DFT results

A Rh interstitial defect (Rh<sub>i</sub>) in β-silicon nitride (charge +2, spin 1/2, about Ci symmetry, nucleus: Si with 4 N at 1.72 to 1.76 Å, 3.5 Å from the atom with the most spin, mean of 2 alike) was studied in PBEsol on HSE06 geometries, where its Voronoi atomic spin population ρ equals 0.004 electrons.
Within r2SCAN on HSE06 geometries, the C-Ta pair (CO–TaHf) in monoclinic hafnium oxide (charge -2, spin 1/2, on the O site with 4 Hf at a mean 2.20 Å, about C1 symmetry, nucleus: Ta with 1 C at 2.03 Å and 6 O at 2.08 to 2.28 Å, part of the defect and with the most spin) is found to have a Voronoi atomic spin population ρ of 0.545 electrons.
Within DD-PBE0 on HSE06 geometries, a Si-for-P substitution (SiP) in indium phosphide (InP) (charge 0, spin 1/2, about Cs symmetry, nucleus: In with 3 P at 2.55 to 2.59 Å and 1 Si at 2.56 Å, 2.56 Å from the atom with the most spin, mean of 2 alike) (remark: sensitive to the k-mesh) is found to have a Voronoi atomic spin population ρ of 0.012 electrons.
Within DD-PBE0 on HSE06 geometries, the Se-Sn pair (SeSi–SnSi) in silicon (Si) (charge +1, spin 1/2, about C3v symmetry, nucleus: Si with 3 Si at 2.34 Å and 1 Se at 2.51 Å, with the most spin, mean of 3 alike) (remark: probably depends on the cell's size) is found to have a Voronoi atomic spin population ρ of 0.117 electrons.
Al on La's site next to a vacancy of O in hexagonal La2O3 (space group P-3m1) (charge -1, spin 1/2, on the O site with 4 La at a mean 2.39 Å, about Cs symmetry, nucleus: La with 7 O at 2.33 to 2.73 Å, 3.85 Å from the atom with the most spin, mean of 2 alike) was studied in hybrid DFT (HSE06), where its Voronoi atomic spin population ρ equals 0.005 electrons, its d-projected spin magnetization within the atom's PAW sphere equals 0.003 electrons and its f-electron spin density integrated over the atomic PAW sphere equals 0.002 electrons.
Within hybrid DFT (HSE06), Cu on Ge's site in diamond-cubic Ge (space group Fd-3m) (at the measured lattice, charge -2, spin 1/2, about Cs symmetry, nucleus: Ge with 4 Ge at 2.45 to 2.46 Å, 2.46 Å from the atom with the most spin, mean of 2 alike) (remark: probably depends on the cell's size; sensitive to the k-mesh) is found to have a Voronoi atomic spin population ρ of 0.031 electrons, a l = 0 projected spin population in the atom's PAW sphere of 0.002 electrons, a net p-electron spin within the atom's projector augmented-wave sphere of 0.013 electrons and a d-projected spin magnetization within the atom's PAW sphere of 0.002 electrons.
A S-for-Si substitution (SSi) in 4H-silicon carbide (4H polytype, charge -1, spin 1/2, on the quasi-cubic site of Si, about Cs symmetry, nucleus: Si with 4 C at 1.88 to 1.89 Å, 3.47 Å from the atom with the most spin, mean of 2 alike) was studied in hybrid DFT (HSE06), where its Voronoi atomic spin population ρ equals 0.002 electrons and its l = 0 projected spin population in the atom's PAW sphere equals 0.002 electrons.
The W-vacancy pair (WHf–VO) in HZO (HfZrO<sub>4</sub>) (space group Pc) (polar orthorhombic phase, Hf and Zr in alternate (001) planes, charge -1, spin 1/2, on the O site with 1 Hf and 2 Zr at a mean 2.11 Å, about C1 symmetry, nucleus: W with 5 O at 2.02 to 2.28 Å and 1 Zr at 2.81 Å, part of the defect and with the most spin) was studied in PBEsol on HSE06 geometries (remark: this charge is never the stable one; the ground state is unsure), where its Voronoi atomic spin population ρ equals 0.692 electrons.
Within hybrid DFT (HSE06), an Au-for-Ga substitution (AuGa) in gallium arsenide (GaAs) (charge +1, spin 3/2, about C3v symmetry, nucleus: As with 3 Ga at 2.45 to 2.46 Å and 1 Au at 2.52 Å, 2.52 Å from the atom with the most spin, mean of 3 alike) (remark: the ground state is unsure) is found to have a Voronoi atomic spin population ρ of 0.292 electrons, a l = 0 projected spin population in the atom's PAW sphere of 0.005 electrons, a net p-electron spin within the atom's projector augmented-wave sphere of 0.158 electrons and a d-projected spin magnetization within the atom's PAW sphere of 0.002 electrons.
Within DD-PBE0 on HSE06 geometries, Li on Al's site next to Sc on Al's site in wurtzite AlN (space group P63mc) (charge -1, spin 1/2, about Cs symmetry, nucleus: Sc with 5 N at 2.03 to 2.78 Å, part of the defect, 2.05 Å from the atom with the most spin) is found to have a Voronoi atomic spin population ρ of 0.002 electrons.
Within DD-PBE0 on HSE06 geometries, Cl on O's site next to Y on Zr's site in monoclinic ZrO2 (space group P21/c) (charge -1, spin 1/2, on the O site with 3 Zr at a mean 2.09 Å, about C1 symmetry, nucleus: Zr with 6 O at 2.09 to 2.29 Å and 1 Cl at 2.46 Å, with the most spin) is found to have a Voronoi atomic spin population ρ of 0.387 electrons.
Within DD-PBE0 on HSE06 geometries, the Hf-vacancy pair (HfAl–VAl) in alpha-alumina (space group R-3c) (charge 0, spin 1, about C1 symmetry, nucleus: Hf with 6 O at 1.90 to 2.25 Å, part of the defect, 3.48 Å from the atom with the most spin) is found to have a Voronoi atomic spin population ρ of -0.001 electrons.